H2O on the bare silver (111) surface, molecular adsorption, coverage 0.87 nm⁻² by r²SCAN+rVV10 => deformation energy of the surface 0.01 eV, deformation energy of the adsorbate 0.00 eV, interaction energy of the deformed adsorbate and surface -0.36 eV, nonlocal dispersion term of the adsorption energy -0.12 eV, zero-point energy change on adsorption 0.05 eV, highest harmonic wavenumber of the adsorbate 3828 cm-1
pristine NiAl(110), C atom (bonded to 3 H and N; C-N 1.47 Å; one of 6 alike) of intact adsorbed Ti(NMe2)4, surface coverage 1.08 nm⁻² by PBEsol ΔSCF on r²SCAN+rVV10 geometries (remark: not checked against measurements) => core-level C 1s binding-energy shift (relative to C bonded to 3 H and N in gaseous Ti(NMe2)4, after adding the adsorbate-free surface's work function) -0.68 eV
O-site vacancy in amorphous quaternary In–Ga–Zn–O, In:Ga:Zn = 1:2:1, structure 4, 171 atoms per cell, E_F = E_C, μ = ½E(O2) by HSE06 (relaxed in HSE06) (remark: a learned potential made the glass; not checked against measurements; corrected for the glass's own relaxation) => lowest formation energy plus long-range migration barrier (charge +2) 3.97 eV
peroxide defect formed by hole self-trapping (charge state +2) in a-Ga2O3, within a few Å of an O site at E_V, original Ga–O bond distances 1.81/1.90/1.94 Å, E_F = E_C, relative to the defect-free film by HISS (remark: a learned potential made the glass; not checked against measurements, and a related check on crystals missed; one site in one model; includes a lasting rearrangement of the glass) => formation energy (charge +2) 6.36 eV
zinc-blende CdS in F-43m, #216, substitutional ruthenium impurity at the cadmium site by r²SCAN with HSE06 band edges => highest stable charge 2 e, lowest stable charge 0.00 e
one K atom on a free-standing trigonal-prismatic (1H) MoS2 monolayer missing two adjacent S atoms from its upper face by HSE06+rVV10 on r²SCAN+rVV10 geometries (remark: the same calculation in r2SCAN+rVV10 missed its lab check) => binding energy (at its deepest site, against the free atom, positive if bound) 3.08 eV, energy relative to the free atom (at the transition state for passing through) 6.13 eV, energy relative to an adatom on the pristine sheet (at its deepest site) -1.16 eV, energy relative to an adatom on the pristine sheet (at the transition state for passing through) 8.04 eV
pristine MgO(100), Ti atom (bonded to 4 N, and to O of the surface) of intact adsorbed Ti(NMe2)4, surface coverage 0.71 nm⁻² by PBEsol ΔSCF on r²SCAN+rVV10 geometries (remark: its lab check passed, but had no case like this; its calibration, in a metal, may not carry over; less sure for a transition metal in a compound) => core-level Ti 2p3/2 binding energy (from the vacuum level of the adsorbate-free surface, calibrated to one measured line) 460.38 eV
orthorhombic (Pca2_1) Hf0.5Zr0.5O2(001) ferroelectric capacitor with W(110) electrodes at zero bias, 8 cation planes thick, ordered alloy, bcc W strained to fit the film, abrupt single-domain model, polarization counted from cubic fluorite, with Ta in place of all the outermost cations and 1/2 O added for each outermost cation at its top interface by r²SCAN+rVV10 (remark: not checked against measurements; such voltages were far off in lab checks, mostly with the wrong sign) => built-in voltage (top electron barrier minus bottom, at zero displacement field) -0.19 V
Si2N2O in Cmc21, Al on Si's site next to a vacancy of N, charge -1, spin 1/2, about C1 symmetry, nucleus: Si with 1 O at 1.65 Å and 2 N at 1.74 to 1.76 Å, with the most spin by HSE06 (remark: the isotropic part lacks core polarization) => principal ²⁹Si hyperfine value (smallest in size) -675 MHz, principal ²⁹Si hyperfine value (middle in size) -675 MHz, principal ²⁹Si hyperfine value (largest in size) -786 MHz
V_O + N near the interface of a-Al2O3 on a-InGa3Zn2O8, in the amorphous Al2O3, 0.7 Å away from interface 1 by HSE06 (remark: one site in one model; the glass itself may hold the carrier; includes a wider rearrangement of the stack; this method missed its lab check) => transition level above valence band of amorphous InGa3Zn2O8 (+1/0) 1.98 eV
distorted cubic TaN(100), bare, with adsorbed TiI4, molecular adsorption, coverage 0.65 nm⁻² by vdW-DF2 (remark: the same calculation in r2SCAN+rVV10 missed its lab check; the clean slab has a lower form in this method; distant slab atoms move, so it may depend on the cell's size; the thin slab distorts; the surface is metastable, as it has a lower form) => adsorption energy (negative if bound) -3.59 eV
Hf(OiPr)4 adsorbed on TiN(111), with a full layer of O in the places of the next N, and H on one O in three, molecular adsorption, coverage 0.62 nm⁻² by vdW-DF2 (remark: an idealized termination) => shortest bond from adsorbate Hf to surface O 2.32 Å
amorphous InGaZnO4 quenched at 3 K/ps, O atom (bonded to 2 Ga and 1 Zn; 2.70 Å from the defect) at interstitial H (charge -1; as a hydroxyl; nearest metals Ga at 2.4 Å, In at 2.6 Å, Ga at 2.7 Å, Ga at 2.9 Å and Zn at 3.1 Å) by r2SCAN (remark: such values missed their lab check; a learned potential made the glass; metals trap two of the electrons, and in HSE06 such forms are almost never as stable as charge +1) => quadrupole coupling C_Q of ¹⁷O -5.43 MHz, field-gradient asymmetry η 0.25
amorphous In-Ga oxide (In:Ga = 1:1), Ga atom (bonded to 4 O; 3.05 Å from the defect) at an O vacancy (charge 0; the missing O was bonded to 1 In and 2 Ga; nearest metals Ga at 1.6 Å, In at 1.6 Å, Ga at 2.7 Å, Ga at 3.0 Å and In at 3.2 Å) by r2SCAN (remark: such values missed their lab check; a learned potential made the glass) => quadrupole coupling C_Q of ⁷¹Ga 10.0 MHz, field-gradient asymmetry η 0.47
Ti2CN in I41/amd, #141, substitutional ruthenium impurity at the carbon site, alloy with an ordered atomic arrangement by RPBE on r²SCAN geometries (remark: not checked against measurements) => solution energy (against bulk Ru and diamond) 6.26 eV
regular Zn-O bond near the a-HfO2/a-InGaZn4O7 interface, 0.2 Å into the amorphous HfO2 from interface 1, total charge 0, reaction: among the atoms of Zn-O + HF, a step that breaks Zn-O, Zn-O, Hf-O, Hf-F, Hf-O, Hf-O, Hf-F, Hf-O and O-H and forms Ga-O, Hf-O, Hf-O, Hf-O, Hf-F, Hf-F and O-H by HSE06 (remark: one path at one site in one model; not checked against measurements) => energy of the initial state relative to the neutral site alone and HF in the gas -0.92 eV, energy of the final state relative to the neutral site alone and HF in the gas -0.54 eV